DFT results

* CuAu-I ordered InGaAs2 (P-4m2), Sn on In's site next to interstitial H, In and Ga in alternate (001) planes (the real alloy is mostly random), charge 0, Cs symmetry, local vibrational mode: the 2nd highest of 3, a bend or wag of H across its bond to Sn: DFT (r2SCAN) H→D isotope shift of the defect's harmonic vibrational frequency -216.3 cm⁻¹, harmonic isotopic frequency ratio ω_H/ωD (D substituted for the H atom of the defect) 1.407
* interstitial H close to the interfaces between SiO2 and both polar basal faces of 4H-SiC (model 3), interface 2, 4H-SiC(000-1) (C face) against a-SiO2, site 2.4 Å into the SiO2, nearest neighbours 1 O for charge +1 and 1 O for charge -1: HISS (remark: one site in one model; includes a wider rearrangement of the stack; its rebonding leaves an atom further out short of a bond; involves a charge that breaks a bond of the interface's own; the H stays a proton, with its electrons on the stack's own atoms; its depth differs with its charge; the same calculation in HSE06 missed its lab check) trap energy ET − EV for the +1/0 transition, with EV of 4H-SiC 1.34 eV
* Si(100)-(2×1) surface with one NH2 and one H per dimer (all NH2 on the same side of the dimer row), etch step (*Si)2(*SiH)Si(NH2) + HCl(g) → (*Si)2SiCl(NH2) + *SiH2 (HCl breaking the Si-Si dimer bond), cell area 1.18 nm²: r2SCAN+rVV10 (remark: not checked against measurements; a proton is already shared or passed in the adsorbed state) adsorption energy ΔE_ads of the unreacted species (more negative = more strongly bound) -0.94 eV
* alpha-quartz SiO2 (P3221), Na–Al defect pair (Na_i–Al_Si), charge +1, spin 1/2, about C1 symmetry, nucleus: Al with 4 O at 1.68 to 1.81 Å, part of the defect, 1.81 Å from the atom with the most spin: DD-PBE0 on HSE06 geometries (remark: HSE06, which gave the structure, may spread the hole too far; the isotropic part lacks core polarization) ²⁷Al isotropic hyperfine coupling constant -30.4 MHz, ²⁷Al anisotropic hyperfine constant b (A∥ = a + 2b) 0.98 MHz
* alpha-Al2O3 (R-3c), Ca–C defect pair (Ca_Al–C_Al), charge -3, spin 1/2, about C1 symmetry, nucleus: Al with 3 O at 1.77 to 1.86 Å and 1 C at 2.04 Å, 2.04 Å from the atom with the most spin: DD-PBE0 on HSE06 geometries spin-up minus spin-down electron count in the atom's Voronoi cell 0.013 electrons
* m-ZrO2, vacancy–Ti defect pair (V_O–Ti_Zr), charge 0, spin 1, on the O site with 3 Zr at a mean 2.09 Å, about C1 symmetry, nucleus: Zr with 6 O at 2.03 to 2.26 Å, 3.39 Å from the atom with the most spin: PBEsol on HSE06 geometries (remark: not checked against measurements) ⁹¹Zr nuclear quadrupole coupling constant (NQCC) -47.2 MHz
* splitting of surface-bound (CH3)3CNH2 into surface-bound CH3C(CH2)(CH3)NH2 and H on the iridium (111) surface already carrying 1.9 ethylcyclopentadienyl ligands per square nanometer, supercell area of 1.61 nm²: optB88-vdW//rev-vdW-DF2 (remark: the same calculation in rev-vdW-DF2 missed its lab check on clean surfaces' barriers) energy barrier for the surface reaction from the adsorbed initial state 1.05 eV
* amorphous Ga-Zn oxide (Ga:Zn = 1:1), Ga atom (bonded to 4 O; 3.59 Å from the defect) at an O vacancy (charge 0; the missing O was bonded to 2 Ga and 1 Zn; nearest metals Ga at 1.6 Å, Zn at 1.7 Å, Ga at 2.8 Å, Zn at 3.0 Å and Ga at 3.2 Å): DFT (r2SCAN) (remark: such values missed their lab check; a learned potential made the glass) ⁷¹Ga C_Q -14.6 MHz, electric-field-gradient (EFG) asymmetry η 0.73
* amorphous In-Ga-O with In:Ga = 3:1, O atom (bonded to 4 In; 2.89 Å from the defect) at interstitial H (charge -1; as H on metal; nearest metals In at 1.8 Å, In at 2.0 Å, Ga at 2.9 Å, In at 3.1 Å and In at 3.3 Å): HSE06 on r2SCAN geometries (remark: such values missed their lab check; a learned potential made the glass; usually not the lowest form at this charge; the sign means little, as η is near 1) ¹⁷O quadrupolar coupling constant C_Q -1.66 MHz
* O vacancy near the interface between amorphous HfO2 and monolayer WS2, HfO2 on top, at a depth of 3.0 Å in amorphous HfO2 from interface 2, 4-fold coordinated by Hf: r2SCAN+rVV10 (remark: one site in one model; a nearby site is lower; a lower state of another sort isn't counted; a lower structure may be missing; the same calculation in HSE06 missed its lab check) Hubbard U of the defect level, U_eff, with q = +1 as the middle charge state 0.25 eV
* bare GaAs(110), Al atom (bonded to 3 C, and to As of the surface) of intact adsorbed AlEt3, coverage 0.74 per nm²: HSE06 ΔSCF on r2SCAN+rVV10 geometries (remark: its lab check passed, but had no case like this; partly dissociated, with a bond stretched by over 18%; its calibration, in a metal, may not carry over) EB(Al 2p3/2) (adsorbate-free surface E_vac = 0, calibrated to one experimental line) 78.08 eV
* baddeleyite-type HfO2, Nb–N defect pair (Nb_Hf–N_O), ground-state structure at each charge state q: DD-r2SCAN (remark: the supercell may bias an open shell's anisotropy; not checked against measurements) formation energy shift per percent of tensile biaxial (001) strain, q = -1, at EF = EV -37 meV/%, formation energy change per unit tensile strain under [100] uniaxial stress, q = -1, EF at the valence band maximum -60 meV/%